Computed values

1. Y2Al4InGaN8 (space group C2/m): DFT (PBEsol) mean distance from In to its 6 nearest neighbours 2.291 Å, mean distance from Ga to its 6 nearest neighbours 2.234 Å
2. Mg3Al2O6 (space group R3m), neutral point defect V_Al (6-fold site), calculated in a cell of 44 atoms: DFT (PBEsol) calculated widest gap near the Fermi level 3.178 eV, calculated gap between filled and empty levels 0.000 eV